{"formula": "Ga on Si's site near the interface of Si3N4 on the polar faces of Al0.25Ga0.75N", "case": "3.7 Å into the amorphous Si3N4 from interface 2, the N face, (000-1), of Al0.25Ga0.75N against Si3N4, at a site bonded to 4 N", "xc": "TASK", "remark": "one site in one model; shallow levels aren't counted", "charge state stable throughout the band gap of Al₀.₂₅Ga₀.₇₅N [e]": -1}
{"formula": "Ga_Al near the Al₂O₃/Al₀.₂₅Ga₀.₇₅N(0001) interface", "case": "amorphous Al₂O₃ on Al₀.₂₅Ga₀.₇₅N(0001) (Ga face), interface no. 1, 1.7 Å from the interface into the Al₂O₃, site with 5 O nearest neighbours", "xc": "TASK", "remark": "one site in one model; shallow levels aren't counted", "charge state stable throughout the band gap of Al₀.₂₅Ga₀.₇₅N [e]": 0.00}